Calculated properties

The (111) surface of InCr$_{2}$Se$_{4}$ (space group No. 227) (outermost layer In, subsurface 3 Se) was studied in DFT (r2SCAN), where its workfunction equals 5.0 eV.
The (100) surface of ScPd$_{2}$Pb (space group No. 225) (outermost layer ScPb, subsurface 2 Pd) was studied in DFT (r2SCAN), where its workfunction equals 3.5 eV.
Within DFT (r2SCAN), the (0001) surface of Zr$_{5}$CoSb$_{3}$ (space group No. 193) (outermost layer Zr$_{2}$Co, subsurface Zr$_{3}$Sb$_{3}$) is found to have a workfunction of 3.3 eV.
Within DFT (r2SCAN), the (101) surface of Ti8ON4 (space group P-4m2) (ending in 2 Ti over Ti2N) is found to have a workfunction of 3.1 eV.
Within DFT (r2SCAN), the (0001) surface of Sc6CoSb2 (space group P-62m) (ending in Sc3Sb2 over Sc3Co) is found to have a workfunction of 3.7 eV.
Within DFT (r2SCAN), the (001) surface of SrCdGe (space group No. 62) (outermost layer Sr, subsurface Ge) is found to have a workfunction of 2.2 eV.
The (001) surface of HfCuSi$_{2}$ (space group No. 129) (outermost layer Si, subsurface Hf) was studied in DFT (r2SCAN), where its workfunction equals 4.2 eV.
The (10$\bar{1}$0) surface of SrYPd$_{4}$In$_{2}$ (space group No. 187) (outermost layer 2 In, subsurface YPd$_{2}$) was studied in DFT (r2SCAN), where its workfunction equals 4.1 eV.
Within DFT (r2SCAN), the (110) surface of CuZr2S4 (space group Fd-3m) (ending in ZrS1.5 (out of ZrS2) over CuZrS2) is found to have a workfunction of 4.0 eV.
Within DFT (r2SCAN), the (100) surface of CsCl-type LaAg (space group Pm-3m) (ending in half a plane of Ag over La) is found to have a workfunction of 3.6 eV.
Within DFT (r2SCAN), the (311) surface of YbRh$_{2}$ (space group No. 227) (outermost layer Rh, subsurface Yb) is found to have a workfunction of 3.9 eV.
Within r²SCAN+rVV10, the (401) surface of TaWTe$_{4}$ (space group No. 8) (outermost layer Te (out of TaTe), subsurface W (out of WTe) and Te) is found to have a workfunction of 5.0 eV.
Within DFT (r2SCAN), the (001) surface of LuCu$_{2}$Si$_{2}$ (space group No. 139) (outermost layer Si, subsurface Lu) is found to have a workfunction of 5.0 eV.
Within DFT (r2SCAN), the (110) surface of B2 YbCd (outermost layer YbCd, subsurface YbCd) is found to have a workfunction of 3.3 eV.
The (001) surface of La$_{5}$Sn$_{3}$O (space group No. 140) (outermost layer 2 La, subsurface SnO) was studied in DFT (r2SCAN), where its workfunction equals 2.6 eV.
The (100) surface of La$_{4}$NiSn$_{8}$ (space group No. 25) (outermost layer a half layer of La$_{2}$Sn$_{4}$, subsurface La$_{2}$NiSn$_{4}$) was studied in DFT (r2SCAN), where its workfunction equals 3.5 eV.
Within DFT (r2SCAN), the (001) surface of TmPt$_{2}$Si$_{2}$ (space group No. 139) (outermost layer Tm, subsurface Si) is found to have a workfunction of 2.8 eV.
Within DFT (r2SCAN), the (001) surface of YAuAl$_{3}$ (space group No. 107) (outermost layer Y, subsurface Al) is found to have a workfunction of 3.0 eV.
Within DFT (r2SCAN), the (0001) surface of HoV$_{6}$Sn$_{6}$ (space group No. 191) (outermost layer 2 Sn, subsurface Sn) is found to have a workfunction of 4.7 eV.
Within DFT (r2SCAN), the (111) surface of Ta$_{3}$W (space group No. 65) (outermost layer W, subsurface Ta) is found to have a workfunction of 4.5 eV.
Within DFT (r2SCAN), the (211) surface of bcc magnesium (outermost layer a half layer of Mg, subsurface Mg) is found to have a workfunction of 3.7 eV. Experiment gives Mg (P63/mmc) a work function of 3.7 eV (approximate value).
Within DFT (r2SCAN), the (101) surface of ScMn$_{4}$Al$_{8}$ (space group No. 139) (outermost layer a half layer of Al, subsurface ScMn$_{2}$Al$_{2}$) is found to have a workfunction of 4.1 eV.
Within DFT (r2SCAN), the (100) surface of Heusler Fe2TiSn (space group Fm-3m) (ending in TiSn over 2 Fe) is found to have a workfunction of 4.0 eV.
The (110) surface of Sc$_{3}$IrZn$_{2}$ (space group No. 65) (outermost layer Zn, subsurface Sc and Ir) was studied in DFT (r2SCAN), where its workfunction equals 3.9 eV.